crystal	system	theory	remark	O 1s binding energy relative to the average for oxygen in the defect-free film [eV]
InGaZnO4 (amorphous)	O atom (neighbours Ga at 1.87 Å (which has 4 O), In at 2.16 Å (5 O), In at 2.21 Å (5 O), In at 2.36 Å (5 O); 2.32 Å from the defect) at interstitial H (charge -1; as H on metal; nearest metals In at 2.1 Å, In at 2.1 Å, Zn at 2.7 Å, Ga at 2.7 Å and In at 2.7 Å)	HSE06 ΔSCF on r2SCAN geometries	not checked against measurements; a learned potential made the glass; usually not the lowest form at this charge; without the cell's charged background, about 0.2 eV higher per unit of positive charge	-0.04